a shorted capacitor of polar (Pca21) Hf0.5Zr0.5O2 (001) between W(110) electrodes (8 cation planes thick, ordered alloy, bcc W strained to fit the film, abrupt single-domain model, polarization counted from cubic fluorite, with Mg in place of all the outermost cations and 1 O removed for each outermost cation at its top interface, at the top electrode) was studied in LDA on r2SCAN+rVV10 geometries (remark: the same calculation in r2SCAN+rVV10 missed its lab check; includes any change in the interface's bonding), where its change in the electron barrier on polarization switching (pointing away from the electrode minus toward it) equals 0.33 eV.